r2SCAN+rVV10 run on ScAuAl2 (Cmcm) finished: formation energy = -0.66 eV per atom
DFT-r2SCAN run on Fe6Ga intermetallic (#166) finished: ρ = 8.06 g/cm³, decomposition energy ΔEd (compound minus competing phases) = 5 meV atom⁻¹, cohesive energy = 4.48 eV per atom, density of states at the Fermi level = 0.44 per eV per atom